Crystal; Space group; Functional; Unscreened plasma frequency [eV]; Square root of the mean-square Fermi velocity [×10⁵ m/s]; Interconnect figure of merit ρλ [×10⁻¹⁶ Ω m²]; Smallest principal plasma frequency [eV]; Largest intraband plasma frequency [eV]; Resistivity × MFP along the best axis [×10⁻¹⁶ Ω m²]
SrMgAgGa2; No. 44; r²SCAN; 5.01; 7.17; 14.8; 4.59; 5.49; 14.0
Ca2Cu2Ge; No. 15; r²SCAN; 1.95; 3.53; 50.9; 1.46; 2.32; 40.6
V3Sb4; No. 12; r²SCAN; 1.34; 2.65; 78.7; 0.89; 1.79; 47.3
LaCo2Ga2; Fmmm; r²SCAN; 2.25; 2.82; 30.0; 1.58; 2.55; 23.8